With r2SCAN with HSE06 band edges, we obtain for As in an interstitial position in ordered In0.125Al0.875N (Cm) (atomically ordered alloy) (remark: a lower state may be missing; the guest may have taken a host atom's site; an unsure finite-size correction; the host's gap may be too narrow) a (5+/3+) thermodynamic transition level above the valence band edge of 1.31 eV and a (5+/3+) thermodynamic transition level below the conduction band edge of 3.22 eV. Calculations on a Ga interstitial in ZnGaInO4 (P2/m) (cation-ordered structure, total magnetic moment 1 μB for q = +2 and 0 μB for q = +1, metastable configuration at q = +2) with DFT-HSE06 (remark: one charge is never the lowest (negative U); the same atoms are lower as another defect) yield a (2+/+) thermodynamic transition level above the valence band edge of 2.53 eV and a (2+/+) thermodynamic transition level below the conduction band edge of 0.49 eV. Calculations on a Nb substitutional on W in 2H-WSe2 with DD-RSH-CAM (remark: may be too deep; less sure for a partly filled d or f shell; this method missed its lab check) yield a (0/-) thermodynamic transition level above the valence band edge of 0.19 eV and a (0/-) thermodynamic transition level below the conduction band edge of 1.32 eV. Calculations on an As substitutional on Be in wurtzite BeO with DD-RSH-CAM (remark: the host's gap may be too wide) yield a (3+/+) thermodynamic transition level above the valence band edge of 4.65 eV, a (3+/+) thermodynamic transition level below the conduction band edge of 7.02 eV, a (+/0) thermodynamic transition level above the valence band edge of 6.67 eV, a (+/0) thermodynamic transition level below the conduction band edge of 5.00 eV, a (0/-) thermodynamic transition level above the valence band edge of 7.27 eV and a (0/-) thermodynamic transition level below the conduction band edge of 4.40 eV. Calculations on a P substitutional on Al in AlSb with DD-RSH-CAM (remark: spin-orbit coupling matters here, and is left out) yield a (2+/+) thermodynamic transition level above the valence band edge of 0.33 eV, a (2+/+) thermodynamic transition level below the conduction band edge of 1.46 eV, a (+/0) thermodynamic transition level above the valence band edge of 0.73 eV and a (+/0) thermodynamic transition level below the conduction band edge of 1.06 eV. Calculations on N on O's site in amorphous Ga2O3 (at an O site originally bonded to Ga at 1.81 Å, Ga at 1.89 Å, Ga at 1.90 Å) with DFT-r2SCAN (remark: a learned potential made the glass; not checked against measurements, and a related check on crystals missed; one site in one model) yield a (+/-) thermodynamic transition level above the valence band edge of 1.36 eV. Calculations on a Mg substitutional on In in InN with r2SCAN with HSE06 band edges + a hydrogenic model with r2SCAN's band mass (remark: an unsure finite-size correction; this method missed its lab check) yield a (0/-) thermodynamic transition level above the valence band edge of 0.05 eV and a (0/-) thermodynamic transition level below the conduction band edge of 0.63 eV. Measurements on InN (P63mc) find a defect level above the valence band of 0.1 eV (for Mg, acceptor, Mg on In site, approximate value). With DD-RSH-CAM, we obtain for an As substitutional on O in rutile GeO2 (P42/mnm) (remark: the host's gap may be too wide; this method missed its lab check) a (3+/0) thermodynamic transition level above the valence band edge of 3.68 eV, a (3+/0) thermodynamic transition level below the conduction band edge of 1.56 eV, a (0/-) thermodynamic transition level above the valence band edge of 4.54 eV and a (0/-) thermodynamic transition level below the conduction band edge of 0.69 eV. With DFT-r2SCAN, we obtain for a missing Si atom in sinoite (Si2N2O) (μ_tot(q = +1) = 1 μB, μ_tot(q = 0) = 0 μB) (remark: this method missed its lab check) a (+/0) thermodynamic transition level above the valence band edge of 0.60 eV and a (+/0) thermodynamic transition level below the conduction band edge of 5.02 eV. With r2SCAN with HSE06 band edges, we obtain for a S substitutional on O in ferroelectric orthorhombic ZrO2 (at the 4a Wyckoff position with 3 Zr + 1 O neighbours, average distance 2.23 Å) (remark: the host's gap may be too narrow; the carriers probably lie mostly on the host's atoms) a (2+/0) thermodynamic transition level above the valence band edge of 1.87 eV and a (2+/0) thermodynamic transition level below the conduction band edge of 3.63 eV. Calculations on interstitial Ta in HfO2 (Pca21) with DFT-HSE06 (remark: a lower state may be missing; spin-orbit coupling matters here, and is left out; less sure for a partly filled d or f shell; an unsure finite-size correction; the host's gap may be too narrow; this method missed its lab check) yield a (5+/4+) thermodynamic transition level above the valence band edge of 2.81 eV and a (5+/4+) thermodynamic transition level below the conduction band edge of 3.26 eV. Calculations on Sb_Ga in free-standing monolayer GaS with DFT-HSE06 (remark: such values missed their lab check) yield a (2+/+) thermodynamic transition level above the valence band edge of 0.46 eV, a (2+/+) thermodynamic transition level below the conduction band edge of 2.78 eV, a Fermi-level position of the +2/+1 charge-state transition, with the vacuum level as zero of -6.32 eV, a (+/0) thermodynamic transition level above the valence band edge of 1.00 eV, a (+/0) thermodynamic transition level below the conduction band edge of 2.24 eV and a Fermi-level position of the +1/0 charge-state transition, with the vacuum level as zero of -5.77 eV. Calculations on a P antisite on the In site in InP (lowest formation energy configuration for each q) with DFT-r2SCAN yield a (+/0) thermodynamic transition level above the valence band edge of 0.83 eV, a pressure derivative of the (+1/0) level position above the valence-band maximum of -11 meV/GPa and a pressure dependence of the (+1/0) level depth below E_C, d(E_C − E_T)/dP of 96 meV/GPa. Calculations on a Cu substitutional on Si in zinc-blende Ge0.5Si0.5 with DD-RSH-CAM (remark: less sure for a partly filled d or f shell; a charge may not be stable; a lower state may be missing; this method missed its lab check) yield a (-/2-) thermodynamic transition level above the valence band edge of 0.94 eV and a (-/2-) thermodynamic transition level below the conduction band edge of 0.07 eV. Calculations on Sn on Si's site next to a vacancy of O in alpha-quartz SiO2 (P3221) (net spin 1 μB at charge +1 and 0 μB at charge 0) with DFT-HSE06 (remark: one charge is never the lowest (negative U)) yield a (+/0) thermodynamic transition level above the valence band edge of 1.81 eV and a (+/0) thermodynamic transition level below the conduction band edge of 6.01 eV. With DFT-HSE06, we obtain for a Cu substitutional on Hf in ordered Hf0.5Zr0.5O2 (P21) (atomically ordered alloy) (remark: less sure for a partly filled d or f shell; the host's gap may be too narrow; this method missed its lab check) a (+/-) thermodynamic transition level above the valence band edge of 1.26 eV, a (+/-) thermodynamic transition level below the conduction band edge of 4.49 eV, a (-/2-) thermodynamic transition level above the valence band edge of 1.40 eV, a (-/2-) thermodynamic transition level below the conduction band edge of 4.35 eV, a (2-/3-) thermodynamic transition level above the valence band edge of 3.99 eV and a (2-/3-) thermodynamic transition level below the conduction band edge of 1.75 eV. Calculations on Ir on Si's site in GeSi3 (P-4m2) (an ordered alloy, on the 1c site with 4 Si neighbours at a mean 2.36 Å) with G0W0 from r2SCAN + r2SCAN relaxation energies (remark: spin-orbit coupling matters here, and is left out; less sure for a partly filled d or f shell; a charge may not be stable; not converged with the cell's size; not checked against measurements) yield a (0/-) thermodynamic transition level above the valence band edge of 0.85 eV. Calculations on N on O's site in amorphous In-Ga-Zn oxide (In:Ga:Zn = 4:2:3) (at an O site originally bonded to Ga at 1.85 Å, Zn at 1.87 Å, In at 2.14 Å) with DFT-r2SCAN (remark: a learned potential made the glass; not checked against measurements, and a related check on crystals missed; one site in one model) yield a (+/-) thermodynamic transition level above the valence band edge of 0.43 eV. With r2SCAN with HSE06 band edges, we obtain for Co in an interstitial position in α-AlF3 (remark: a lower state may be missing; less sure for a partly filled d or f shell; an unsure finite-size correction; the host's gap may be too narrow) a (2+/+) thermodynamic transition level above the valence band edge of 5.24 eV and a (2+/+) thermodynamic transition level below the conduction band edge of 5.27 eV. Calculations on Zn on Si's site in β-Si3N4 (P63/m) (in its lowest form at each charge) with DFT-r2SCAN (remark: not checked against measurements) yield a (0/-) thermodynamic transition level above the valence band edge of 0.35 eV, a pressure derivative of the (0/-1) level position above the valence-band maximum of 2 meV/GPa and a pressure dependence of the (0/-1) level depth below E_C, d(E_C − E_T)/dP of 12 meV/GPa. With dielectric-dependent range-separated hybrid r2SCAN, we obtain for free-standing 2H-WS2 monolayer with Cu at the S site (remark: such values missed their lab check) a (+/0) thermodynamic transition level above the valence band edge of 1.10 eV, a (+/0) thermodynamic transition level below the conduction band edge of 1.83 eV, a Fermi-level position of the +1/0 charge-state transition, with the vacuum level as zero of -5.33 eV, a (0/-) thermodynamic transition level above the valence band edge of 2.19 eV, a (0/-) thermodynamic transition level below the conduction band edge of 0.74 eV and a Fermi-level position of the 0/-1 charge-state transition, with the vacuum level as zero of -4.24 eV. With HISS, we obtain for C on Si's site next to interstitial H in diamond cubic Si (Fd-3m) (net spin 1 μB at charge 0 and 0 μB at charge -1) (remark: this method missed its lab check) a (0/-) thermodynamic transition level above the valence band edge of 1.40 eV and a (0/-) thermodynamic transition level below the conduction band edge of 0.02 eV. With DFT-HSE06, we obtain for Ti interstitial impurity inside a free-standing trigonal-prismatic (2H) MoTe2 monolayer (remark: the defect holds the carrier little better than the perfect sheet does; such values missed their lab check) a (-/2-) thermodynamic transition level above the valence band edge of 1.75 eV, a (-/2-) thermodynamic transition level below the conduction band edge of -0.18 eV and a Fermi-level position of the -1/-2 charge-state transition, with the vacuum level as zero of -3.46 eV. Calculations on a vacancy of S beside a vacancy of S in the same plane in free-standing monolayer SnS (puckered) with r2SCAN+rVV10 + spin-orbit coupling (remark: the same atoms are lower as another defect; an unsure charge correction; such values missed their lab check) yield a (2+/0) thermodynamic transition level above the valence band edge of 0.52 eV, a (2+/0) thermodynamic transition level below the conduction band edge of 1.27 eV and a Fermi-level position of the +2/0 charge-state transition, with the vacuum level as zero of -4.44 eV. Calculations on Se adsorbed on free-standing single-layer InSe with dielectric-dependent range-separated hybrid r2SCAN (remark: the same atoms are lower as another defect; such values missed their lab check) yield a (+/0) thermodynamic transition level above the valence band edge of 0.54 eV, a (+/0) thermodynamic transition level below the conduction band edge of 2.64 eV and a Fermi-level position of the +1/0 charge-state transition, with the vacuum level as zero of -6.40 eV. Calculations on Ti interstitial impurity inside a free-standing trigonal-prismatic (2H) MoSe2 monolayer with dielectric-dependent range-separated hybrid r2SCAN (remark: the same atoms are lower as another defect; such values missed their lab check) yield a (+/0) thermodynamic transition level above the valence band edge of 0.43 eV, a (+/0) thermodynamic transition level below the conduction band edge of 2.01 eV, a Fermi-level position of the +1/0 charge-state transition, with the vacuum level as zero of -5.56 eV, a (0/-) thermodynamic transition level above the valence band edge of 2.06 eV, a (0/-) thermodynamic transition level below the conduction band edge of 0.38 eV and a Fermi-level position of the 0/-1 charge-state transition, with the vacuum level as zero of -3.93 eV. Calculations on a F–N defect pair (F_O–N_O) in theta-Al2O3 (lowest formation energy configuration for each q) with DFT-r2SCAN (remark: its two charges lie on unlike sites or axes; not checked against measurements) yield a (+/0) thermodynamic transition level above the valence band edge of 1.10 eV, a pressure derivative of the (+1/0) level position above the valence-band maximum of 1 meV/GPa and a pressure dependence of the (+1/0) level depth below E_C, d(E_C − E_T)/dP of 43 meV/GPa. With r2SCAN with HSE06 band edges + a hydrogenic model with r2SCAN's band mass, we obtain for an Er substitutional on Zn in SnZn2O4 (P4122) (Wyckoff position 4c, coordinated by 4 O at an average distance of 1.99 Å) (remark: the host's gap may be too narrow; this method missed its lab check; 4f levels left out) a (+/0) thermodynamic transition level above the valence band edge of 3.24 eV and a (+/0) thermodynamic transition level below the conduction band edge of 0.03 eV. With DFT-HSE06, we obtain for oxygen interstitial defect in amorphous In-Ga-Zn oxide of metal composition In:Ga:Zn = 3:1:2 (peroxo site, q = 0 geometry: d(O–Ga) = 1.89 Å, d(O–In) = 2.25 Å, d(O′–In) = 2.29 and 2.31 Å) (remark: a learned potential made the glass; not checked against measurements, and a related check on crystals missed; one site in one model) a (0/2-) thermodynamic transition level above the valence band edge of 1.42 eV. With DFT-HSE06, we obtain for S on Se's site in free-standing monolayer SnSe (puckered) (remark: the defect holds the carrier little better than the perfect sheet does; such values missed their lab check) a (0/2-) thermodynamic transition level above the valence band edge of 1.82 eV, a (0/2-) thermodynamic transition level below the conduction band edge of -0.22 eV and a Fermi-level position of the 0/-2 charge-state transition, with the vacuum level as zero of -2.95 eV. Calculations on B on Ge's site in cristobalite-like GeSe2 (I-42d) with DFT-HSE06 (remark: the host's gap may be too narrow; not checked against measurements) yield a (+/-) thermodynamic transition level above the valence band edge of 0.45 eV and a (+/-) thermodynamic transition level below the conduction band edge of 2.03 eV. Calculations on Cu on Pt's site in free-standing monolayer 1T-PtSe2 with dielectric-dependent range-separated hybrid r2SCAN (remark: such values missed their lab check) yield a (-/2-) thermodynamic transition level above the valence band edge of 2.69 eV, a (-/2-) thermodynamic transition level below the conduction band edge of -0.21 eV and a Fermi-level position of the -1/-2 charge-state transition, with the vacuum level as zero of -3.76 eV.